First-principles data

With DFT-PBEsol, we obtain for Nb3W3C5 (Cm) (-0.8% biaxial strain in the (001) plane) an average DOS within approximately ±0.4 eV of the Fermi level of 0.421 states/eV per atom.